DFT results

- low-density a-InGaZnO$_{4}$ model with ρ = 5.24 g·cm⁻³, O atom (bonded to 1 Ga and 3 Zn; to 1 Ga and 2 Zn without the defect; 3.07 Å from the defect) at an O vacancy holding one H (charge +1; as H on metal; the missing O was bonded to 2 In and 2 Zn; nearest metals Zn at 1.7 Å, In at 2.3 Å, Zn at 2.4 Å, In at 2.8 Å and Zn at 4.3 Å): HSE06 on r²SCAN geometries (remark: such values missed their lab check; a learned potential made the glass; includes a lasting rearrangement of the glass) C_Q(¹⁷O) -1.75 MHz